First-principles data

* Bi2Sb2Te3 (11-20) in R-3m, rhombohedral, 8.7 Å thick layer: LDA (remark: doubtful: it includes the strain energy of another functional's geometry) surface energy σ 0.47 J m-2
* RbCuF3 in I4/mcm, (100) surface, 11.8 Å film: SevenNet-l3i5 (machine-learned potential) surface energy σ 0.22 J m-2
* Pd2Te3 in R-3m, (11-20) surface, 8.1 Å film: r²SCAN+rVV10 surface energy σ 0.82 J m-2
* La4Zn2In in R-3m, (10-11) surface, 8.9 Å film: HSE03 (remark: doubtful: it includes the strain energy of another functional's geometry) surface energy σ 0.82 J m-2
* Ga2AlB2As5 in R3m, (11-20) surface, 3.7 Å film: HSE06 (remark: doubtful: it includes the strain energy of another functional's geometry) surface energy σ 0.42 J m-2
* Mg3Rh2Zn4 in C2/m, (001) surface, 7.7 Å film: PBEsol surface energy σ 1.02 J m-2
* aluminum monophosphide (AlP) in P42/mnm, tetragonal, (001)-oriented surface, 15.6 Å thick layer: rSCAN (remark: doubtful: it includes the strain energy of another functional's geometry) surface energy σ 0.94 J m-2
* magnesium lanthanum palladium silicide (MgLaPdSi2) in I-4m2, tetragonal, (100)-oriented surface, 12.5 Å thick layer: HSE06 (remark: doubtful: it includes the strain energy of another functional's geometry) surface energy σ 1.47 J m-2
* NbIr2 intermetallic in I41/amd, tetragonal, (001)-oriented surface, 18.0 Å thick layer: PBEsol surface energy σ 3.16 J m-2
* barium titanium vanadium oxide (BaTiV2O8) in P-3m1, trigonal, (10-10)-oriented surface, 4.8 Å thick layer: vdW-DF3-opt1 (remark: doubtful: it includes the strain energy of another functional's geometry) surface energy σ 1.90 J m-2
* neptunium (Np) in P4/nmm, tetragonal, (100)-oriented surface, 9.1 Å thick layer: PBEsol surface energy σ 2.18 J m-2
* Fr2NbSeBr5 in I4mm, (100) surface, 3.8 Å film: PET-MAD-S 1.6+D3(BJ) (machine-learned potential) surface energy σ 0.25 J m-2
* BaCaZn intermetallic in P4/nmm, tetragonal, (101)-oriented surface, 11.1 Å thick layer: LDA (remark: doubtful: it includes the strain energy of another functional's geometry) surface energy σ 0.85 J m-2
* indium bismuth telluride (InBi3Te4) in I4/mmm, tetragonal, (100)-oriented surface, 12.8 Å thick layer: SevenNet-l3i5 (machine-learned potential) surface energy σ 0.10 J m-2
* potassium lithium indium arsenide (K2LiInAs2) in Cmce, orthorhombic, (110)-oriented surface, 14.8 Å thick layer: PET-MAD-S 1.6 (machine-learned potential) surface energy σ 0.54 J m-2
* indium tin selenide (InSn2Se4) in I-42d, tetragonal, (110)-oriented surface, 3.5 Å thick layer: MS-B86bl (remark: doubtful: it includes the strain energy of another functional's geometry) surface energy σ 0.31 J m-2
* CaZnO2 in P3121, (10-10) surface, 6.3 Å film: rigid-ion Morse (force field) surface energy σ 1.18 J m-2
* MnCo3 in R-3m, (0001) surface, 3.9 Å film: MACE-MPA-0 (machine-learned potential) surface energy σ 2.03 J m-2
* Ag2Cu7 in P-31m, (11-20) surface, 9.1 Å film: r²SCAN+D3(BJ)-ATM (remark: doubtful: it includes the strain energy of another functional's geometry) surface energy σ 1.64 J m-2
* Sn4PSe3 (100) in I4/mmm, tetragonal, 14.5 Å thick layer: PBEsol surface energy σ 0.29 J m-2
* tantalum niobium indium carbide (TaNbInC) in P-6m2, hexagonal, (11-20)-oriented surface, 6.3 Å thick layer: SG4 (remark: doubtful: it includes the strain energy of another functional's geometry) surface energy σ 2.58 J m-2
* Ba4SbBr5 (010) in C2/m, monoclinic, 4.9 Å thick layer: PBEsol surface energy σ 0.26 J m-2
* B19′ TiPd (010), 11.3 Å thick layer: PBEsol surface energy σ 2.04 J m-2
* Ti2Ga5 in P4/mbm, (100) surface, 18.1 Å film: r²SCAN+SOC (remark: doubtful: it includes the strain energy of another functional's geometry) surface energy σ 1.65 J m-2